{"compound": "Al3RhRu2(10-10)", "space_group": "P-3m1", "system": "18.2 Å thick film", "method": "HSE12s", "work function [eV]": 4.44}
{"compound": "IrFe5(010)", "space_group": "Cmmm", "system": "13.0 Å thick film", "method": "HSE06", "work function [eV]": 3.18}
{"compound": "Ag5Pt(10-10)", "space_group": "P-62m", "system": "8.5 Å thick film", "method": "r²SCAN", "work function [eV]": 4.16}
{"compound": "Rh4VMg3(10-10)", "space_group": "R-3m", "system": "5.0 Å thick film", "method": "HISS", "work function [eV]": 3.85}